Within PBEsol on HSE06 geometries, a Ti vacancy (VTi) in antiferrodistortive SrTiO3 (charge -3, spin 1/2, about C1 symmetry, nucleus: Sr with 12 O at 2.44 to 2.97 Å, 2.44 Å from the atom with the most spin, mean of 2 alike) (remark: this charge is never the stable one; some of the distortion may be the host's own; the isotropic part lacks core polarization) is found to have an a_iso(⁸⁷Sr) of 2.56 MHz and an axial hyperfine constant b(⁸⁷Sr) (with A∥ = a + 2b) of -0.24 MHz.